formula & system & method & remark & result \\
\hline
O vacancy with added H and F near the interface of nitrided SiO2 on the polar faces of 4H-SiC & 0.9 Å into the amorphous SiO2 from interface 1, the Si face, (0001), of 4H-SiC against nitrided SiO2 & HSE06 & one site in one model; not checked against measurements & passivation reaction energy (negative if exothermic) exchanging atoms with H2 molecules and F2 molecules (Fermi level at mid-gap of 4H-SiC) -5.17 eV; passivation reaction energy (negative if exothermic) from HF (Fermi level at mid-gap of 4H-SiC) -2.26 eV \\
O vacancy with added H and F near the interface of HfO2/SiO2 on Si(001) & 0.1 Å into the amorphous SiO2 from interface 1, the upper (001) face of Si against SiO2 & r2SCAN & one site in one model; not checked against measurements & passivation reaction energy (negative if exothermic) exchanging atoms with H2 molecules and F2 molecules (Fermi level at mid-gap of Si) -4.19 eV; passivation reaction energy (negative if exothermic) from HF (Fermi level at mid-gap of Si) -1.37 eV \\